DFT results

Within HSE06+D3, SnGeI4 in No. 10 is found to have a theoretical min. direct gap of 2.30 eV, a theoretical fundamental gap including spin–orbit effects of 2.11 eV, a volumetric mass density of 5.33 g/cc and a signed distance to the hull of all other phases (positive above) of 9 meV per atom.

HfGe in Cmcm was studied in GGA-PBEsol, where its formation energy per atom equals -0.7 eV per atom.